[RPBE on rescaled r2SCAN geometries] TaN (tantalum nitride) [P-6m2], B bound to the N vacancy, B next to 6 Ta, including the vacancy's formation, B taken from B2H6 with release of H2, removed N referred to the pure element (remark: not checked against measurements): solution energy (without zero-point energy) = 2.31 eV, solution energy (with zero-point energy from r2SCAN) = 2.01 eV
[r2SCAN on r2SCAN+rVV10 geometries] a-Si:H with 10 at.% H (H12Si108 model), one triplet O2 molecule, at one cell's lowest site, centred 2.67 Å from the nearest atom of the undisturbed glass, closest contact O to H 2.56 Å (remark: not checked against measurements; a learned potential made the glass; the search can miss sites where the gas takes an electron or reacts; for the intact gas, which may also react with the glass): solution energy (from the free gas, negative if bound) = -0.11 eV
[RPBE on rescaled r2SCAN geometries] Nb (niobium) [Im-3m], N in an interstitial position (N_i), most stable site, N next to 6 Nb, N taken from N2 gas (remark: the same calculation in r2SCAN missed its lab check on heats of solution): solution energy (without zero-point energy) = -2.10 eV, solution energy (with zero-point energy from r2SCAN) = -2.07 eV
[r2SCAN+rVV10 on rescaled r2SCAN geometries] CoAl (cobalt aluminide) [Pm-3m], C bound to the Al vacancy, C next to 4 Co and 1 Al, including the vacancy's formation, C taken from CH4 with release of H2, removed Al referred to the pure element (remark: not checked against measurements; run without spin, though r2SCAN would give the crystal moments): solution energy (without zero-point energy) = 5.96 eV, solution energy (with zero-point energy from r2SCAN) = 5.40 eV
[DD-PBE0 on r2SCAN geometries] nickel interstitial in amorphous Al2O3, charge -1, Fermi level at mid-gap, mean over cells' lowest sites (remark: not checked against measurements; a learned potential made the glass): solution energy (against a free Ni atom) = 1.20 eV
[PBEsol on r2SCAN geometries] Al3Sc [Pm-3m], Cu on Sc's site, rich limits set by the pure elements or spontaneous vacancies, ignoring other compounds (remark: not checked against measurements): solution energy (Al-rich, Cu from bulk Cu) = 0.74 eV, solution energy (Sc-rich, Cu from bulk Cu) = 2.63 eV
[r2SCAN+rVV10 on rescaled r2SCAN geometries] CuAl2 (copper dialuminide) [I4/mcm], Cl bound to the Cu vacancy, Cl next to 4 Al and 2 Cu, one Al atom moved from its own site to a site of Cu, including the vacancy's formation, Cl taken from HCl with release of H2, removed Cu referred to the pure element (remark: not checked against measurements): solution energy (without zero-point energy) = 2.51 eV, solution energy (with zero-point energy from r2SCAN) = 2.50 eV
[DFT (r2SCAN)] iridium interstitial in amorphous Ru37Ta37N26, relaxed from the largest voids, mean over sites (remark: not checked against measurements; a learned potential made the glass): solution energy (against bulk Ir) = 1.04 eV